Within LAK on r2SCAN geometries, an O atom (bonded to 1 Ga and 3 Zn; 3.49 Å from the defect) at an O vacancy holding one H (charge -1; as H on metal; the missing O was bonded to 1 In, 1 Ga and 1 Zn; nearest metals Zn at 1.8 Å, In at 2.4 Å, Ga at 2.8 Å, In at 2.9 Å and Zn at 3.0 Å) in amorphous InGaZnO4 of low density (5.53 g/cm³) (remark: such values missed their lab check; a learned potential made the glass; metals trap two of the electrons, and in HSE06 such forms are almost never as stable as charge +1; includes a lasting rearrangement of the glass) is found to have a ¹⁷O C_Q of 1.90 MHz.